Simulation summary

The reaction Mo(cht)(CO)3 → C10H7MoO3* + H* (by C-H scission; Mo(cht)(CO)3 = tricarbonyl(cycloheptatriene)molybdenum) on bare Pt(111) (1.07 nm² cell) was studied in r2SCAN+rVV10 (remark: crowded by its periodic images; its electronic state is in doubt), where its d_TS(C–H) of the bond cleaved in the reaction equals 1.61 Å, its TS imaginary frequency (lower bound) equals 802 1/cm and its zero-point correction to the activation energy measured from the separated reactants equals -0.22 eV.

Within r2SCAN+rVV10, the reaction SiMe3(NMe2) → C5H14NSi* + H* (by C-H scission; SiMe3(NMe2) = (dimethylamino)trimethylsilane) on pristine Mo(110) (1.12 nm² cell) is found to have a d_TS(C–H) of the bond cleaved in the reaction of 1.43 Å, a TS imaginary frequency (lower bound) of 1031 1/cm and a zero-point correction to the activation energy measured from the separated reactants of -0.15 eV.

The reaction MoCp2H2 → C10H11Mo* + H* (by C-H scission; MoCp2H2 = bis(cyclopentadienyl)dihydridomolybdenum) on pristine Co(0001) (0.84 nm² cell) was studied in r2SCAN+rVV10, where its d_TS(C–H) of the bond cleaved in the reaction equals 1.58 Å and its TS imaginary frequency (lower bound) equals 888 1/cm.

Within r2SCAN+rVV10, the reaction Ru(EtCp)2 → C14H17Ru* + H* (by C-H scission; Ru(EtCp)2 = bis(ethylcyclopentadienyl)ruthenium) on bare W(110) (1.13 nm² cell) (remark: crowded by its periodic images) is found to have a d_TS(C–H) of the bond cleaved in the reaction of 1.49 Å, a TS imaginary frequency (lower bound) of 929 1/cm and a zero-point correction to the activation energy measured from the separated reactants of -0.40 eV.

Within r2SCAN+rVV10, the reaction Ga(CH3)3(g) + H* → Ga(CH3)2* + CH4(g) (exchange with a surface group; the molecule's C atom bonds to the surface group's H atom, and the rest of the molecule stays on the surface) at a surface P atom on H-terminated GaP(001)-(2×2) (one H on each dimer, 1.18 nm² cell) is found to have a TS distance between the C and H atoms that become bonded of 1.45 Å, a TS bond length of the Ga–C bond that is cleaved of 2.19 Å, a TS bond length of the P–H bond that is cleaved of 1.72 Å and a lower limit of the transition-state imaginary frequency of 1082 1/cm.

Within r2SCAN+rVV10, the reaction PhNMe2 → C8H10N* + H* (by C-H scission, on the surface's metal atoms; PhNMe2 = N,N-dimethylaniline) on bare TiN(100) slab (1.16 nm² cell) is found to have a d_TS(C–H) of the bond cleaved in the reaction of 1.64 Å, a TS imaginary frequency (lower bound) of 782 1/cm and a zero-point correction to the activation energy measured from the separated reactants of -0.15 eV.

Within r2SCAN+rVV10, the reaction IiPr → C9H15N2* + H* (by C-H scission; IiPr = 1,3-diisopropylimidazol-2-ylidene) on pristine Cu(111) (1.48 nm² cell) is found to have a d_TS(C–H) of the bond cleaved in the reaction of 1.69 Å, a TS imaginary frequency (lower bound) of 915 1/cm and a zero-point correction to the activation energy measured from the separated reactants of -0.20 eV.

The reaction Mo(C6H6)2 → C12H11Mo* + H* (by C-H scission) on bare Ru(0001) (1.01 nm² cell) was studied in r2SCAN+rVV10 (remark: crowded by its periodic images), where its d_TS(C–H) of the bond cleaved in the reaction equals 1.44 Å, its TS imaginary frequency (lower bound) equals 748 1/cm and its zero-point correction to the activation energy measured from the separated reactants equals -0.31 eV.